r2SCAN meta-GGA gives an O atom (bonded to 1 In and 2 Ga; 2.62 Å from the defect) at interstitial H (charge +1; as a hydroxyl; nearest metals Zn at 2.5 Å, In at 2.8 Å, In at 2.8 Å, Ga at 3.0 Å and In at 3.1 Å) in non-crystalline InGaZnO4 formed by cooling at 270 kelvin per picosecond (remark: not checked against measurements; a learned potential made the glass; without the cell's charged background, about 0.2 eV higher per unit of positive charge; with the core hole its sign may differ) an O 1s XPS binding energy shift (initial-state approximation) referenced to the mean of all O sites in the defect-free film of 0.28 eV and an initial-state contribution to the O 1s binding energy shift, referenced to the same atom with no defect present of 0.31 eV.